{"formula": "AlW", "sg": "Cmmm", "case": "on the lattice of NbAl", "xc": "WC", "density of states within about 0.2 eV of the Fermi level [states/eV per atom]": 0.711, "mean Fermi velocity [10⁵ m/s]": 6.047}